Task: estimate the rev-vdW-DF2 result for ordered In0.125Ga0.875Te0.25Se0.75 (#156) (at 4 GPa).
Answer: average volume per atom 24 Å³ per atom

Task: estimate the PET-OMAD-S (machine-learned potential) result for ruthenium gallium germanide (Ru3GaGe2) (#187).
Answer: average volume per atom 16 Å³ per atom

Q: What does r2SCAN+D3(BJ) give for C6H6In2F2Se4 (#2) (at 1 GPa)?
A: The average volume per atom is 15 Å³ per atom.

Task: estimate the rMS-RPBEl result for SiGe (P4322).
Answer: average volume per atom 22 Å³ per atom

Task: estimate the DFT (LDA) result for ScGe2BiSe5 (R3m).
Answer: average volume per atom 24 Å³ per atom

Task: estimate the SevenNet-0 (machine-learned potential) result for Ba2ZrS2Te2 (#139) (+3% uniaxial strain along [001]).
Answer: average volume per atom 33 Å³ per atom

Task: estimate the MACE-MPA-0 (machine-learned potential) result for Ti8Ru3Cu5 (P4mm).
Answer: average volume per atom 15 Å³ per atom

Task: estimate the DFT-PBEsol result for TiWMo2Si2Ge6 (Imm2).
Answer: average volume per atom 15 Å³ per atom